Simulation summary

| Compound | Symmetry | System | measured | Method | Remark | Result |
|---|---|---|---|---|---|---|
| triclinic Li3CaC2 | P-1 | - | - | r²SCAN | - | V/N 16 Å³ per atom |
| monoclinic PbZrO4 | P2/c | temperature: 300 | - | Boltzmann equation in PET-OMAD (on a structure that the potential relaxed and DFT didn't) | - | mean free path above which phonons carry half of the heat at room temperature (Boltzmann transport, machine-learned potential) 31.6 nm |
| triclinic Hg3TaOF5 | P1 | - | - | r2SCAN+D4 | - | density ρ 8.27 g/cm3; decomposition energy ΔE_d (compound minus competing phases) -7 meV per atom |
| cubic perovskite RbMgF3 | Pm-3m | - | - | HSE06 | without LO-TO splitting | ω_max(Γ) 375 cm-1 |
| tetragonal RbK2AsO4 | I-42m | - | - | HSE06 | - | calculated energy gap 5.2 eV |
| tetragonal Y2Au2In | P4/mbm | - | - | r²SCAN | - | V/N 23 Å³ per atom |
| Li2AuAlAs2 | Ibam | gap: HSE06, wavelength: 589, thickness: 500 | - | r2SCAN+rVV10 with independent particles and HSE06's gap | - | variation of the optical absorption onset with polarisation 0.92 eV; linear absorption coefficient at a wavelength of 589 nm 15.56 per μm; theoretical maximum solar cell efficiency for a film 500 nm thick 25.1 %; ion-clamped dielectric constant within the independent-particle approximation (IPA) 12.86 |
| Li2AuPS4 | I-4 | - | - | r²SCAN | - | ΔE_f -0.7 eV atom⁻¹ |
| tetragonal Y2Cu2Cd | P4/mbm | - | - | r²SCAN | - | current spin polarisation (positive for majority spin) 5 %; smallest principal value of the plasma frequency tensor 4.00 eV; plasma frequency maximized over polarization directions 5.04 eV; resistivity scaling figure of merit ρ_0 × λ 12.1 10⁻¹⁶ Ω m²; best-axis resistivity scaling figure of merit ρ_0 × λ 8.7 10⁻¹⁶ Ω m²; ρ_0λ along the worst transport axis 15.0 10⁻¹⁶ Ω m² |
| rhombohedral Ni2Po2I | R-3m | - | - | r²SCAN | - | density ρ 9.02 g/cm3; decomposition energy ΔE_d (compound minus competing phases) 86 meV per atom; crystal binding energy relative to isolated atoms 3.05 eV atom⁻¹; density of states at the Fermi level 0.42 per eV per atom |
| rhombohedral BeNF7 | R3m | - | - | HSE06 | - | calculated energy gap 5.6 eV |
| cubic MgZrF6 | - | - | - | r²SCAN | - | V/N 16 Å³ per atom |
| Cs3NiGe4 | Pmmn | - | - | r2SCAN+rVV10 | - | density ρ 4.59 g/cm3; crystal binding energy relative to isolated atoms 3.14 eV atom⁻¹; density of states at the Fermi level 0.255 per eV per atom |
| β-CuN3 | - | - | CuN3 (I41/a): static permittivity = 9.3 | r²SCAN | - | static dielectric constant 7 |
| BaAg2Bi2 | P21/m | - | - | r2SCAN+rVV10, from the optical spectrum | - | plasma frequency of the Drude term 3.82 eV |
| Cu2S | Fm-3m | - | - | a learned potential, Reuss's bound at 300 K, on a structure that the potential relaxed and DFT didn't | - | Reuss bulk modulus at room temperature from a machine-learning interatomic potential 94 GPa |
| rhombohedral CsGeF3 | R3m | - | - | r²SCAN | - | V/N 21 Å³ per atom |
| Tl2O | R-3m | - | - | HSE06+D3 | - | total magnetic moment per atom 0.0 μB/atom |
| orthorhombic LiTmO2 | Pnma | - | - | r²SCAN | - | density ρ 7.36 g/cm3; decomposition energy ΔE_d (compound minus competing phases) -22 meV per atom |
| Li2CaSiO4 | I-42m | - | - | GGA-PBEsol | - | total magnetic moment per atom 0.0 μB/atom |
| alpha-Na2MoO4 | - | - | - | r²SCAN | - | total magnetic moment per atom 0.0 μB/atom |
| hexagonal Ti4InAlC2 | P-6m2 | - | - | r²SCAN | - | density ρ 5.11 g/cm3; decomposition energy ΔE_d (compound minus competing phases) 3 meV per atom; density of states at the Fermi level 0.30 per eV per atom |
| orthorhombic Ca2BCF3 | Cmce | start: r²SCAN | - | GW (G0W0@r2SCAN) | - | calculated energy gap 2.1 eV |
| Ti2GaN MAX phase | - | - | - | GGA-PBEsol | - | resistivity ρ at 300 K 21 μΩ-cm |
| cristobalite-type PON | I2_12_12_1 | - | - | r²SCAN | - | total magnetic moment per atom 0.0 μB/atom |
| CsSrCl3 | P4/mbm | - | - | self-consistent phonons (a learned potential corrected by PBEsol, on DFT's structure as the potential relaxed it when warm) | - | SCPH anharmonicity score at room temperature for the structure relaxed by a PBEsol-corrected machine-learned interatomic potential 0.41 |
| monoclinic BaAu2(SO4)4 | C2/m | - | - | r2SCAN+rVV10 | - | Brillouin figure (n⁷p²/ρv)_max 519.1 10⁻⁹ m² s/kg; dn_avg/dP 27.07 10⁻³ per GPa; largest stress-optical coefficient 22.9 per TPa; max. AOFM for longitudinal acoustic waves 32.72 10⁻¹⁵ s³/kg |
| tetragonal Na2CuNbS4 | P-42m | - | - | r²SCAN | - | shear modulus 6 GPa; E-modulus 15 GPa |
| Na2Pd(CN)4 | I-4 | - | - | HSE06 | - | optical permittivity ε_opt 2.26; wavenumber of the lowest optical phonon at the Γ point 72 cm-1; maximum phonon frequency ω_max at Γ (with NAC) 2270 cm-1 |
| cubic K8Li6Be6GeF30 | Pm-3 | - | - | r2SCAN+rVV10 | - | total magnetic moment per atom 0.0 μB/atom |
| monoclinic CsNbMoO6 | Cc | spin polarization neglected | - | r²SCAN | - | V/N 16 Å³ per atom |
| trigonal La2ThO4F2 | P-3m1 | - | - | r²SCAN | with a line 93% as strong at 152 cm⁻¹ | wavenumber of the most intense Raman band in the 120–400 cm⁻¹ region 352 cm-1 |